Calculated properties

Calculations on LiGaTe2 in Pna21 with r2SCAN+rVV10 yield a net moment of 0.00 μB/atom. With r2SCAN+U, we obtain for lithium manganese dioxide in Pnma a net moment of 0.00 μB/atom. Calculations on Sr₃FeMoO₇ in I4mm with r2SCAN+U yield a net moment of 0.00 μB/atom. With DFT (r2SCAN), we obtain for VOs2Be in Fm-3m a net moment of 0.00 μB/atom. With DFT (r2SCAN), we obtain for NaTi$_2$O$_2$ in R$\bar{3}$m a net moment of 0.00 μB/atom. Calculations on Cs$_2$CaTa$_2$O$_7$ in I4/mmm with r2SCAN+rVV10 yield a net moment of 0.00 μB/atom. Calculations on Pd$_2$PbSn$_3$ in R3m with DFT (PBEsol) yield a net moment of 0.00 μB/atom. Calculations on Sc$_3$Co$_2$Sn in P$\bar{4}$m2 with DFT (r2SCAN) yield a net moment of 0.00 μB/atom. With DFT (r2SCAN), we obtain for NaRu$_2$Ge$_2$ in I4/mmm (remark: the magnetic order is undecided) a net moment of 0.00 μB/atom. With DFT (PBE), we obtain for NaCu2O3 in Cmmm a net moment of 0.00 μB/atom. With r2SCAN+U, we obtain for InNbF$_6$ in R$\bar{3}$ a net moment of 0.00 μB/atom. Calculations on TmAgTe₂ in P3̄m1 with r2SCAN+rVV10 (remark: 4f moments left out) yield a net moment of 0.00 μB/atom. Calculations on AgCu$_3$ZrTe$_4$ in P$\bar{4}$3m with DFT (r2SCAN) yield a net moment of 0.00 μB/atom. With DFT (PBE), we obtain for Co$_2$Al$_2$Si in P$\bar{4}$c2 a net moment of 0.00 μB/atom. Calculations on Cs$_4$HgBi$_2$ in P2$_1$/m with r2SCAN+rVV10 yield a net moment of 0.00 μB/atom. Calculations on Lu$_4$B$_3$C$_4$ in C2/m with DFT (r2SCAN) yield a net moment of 0.00 μB/atom.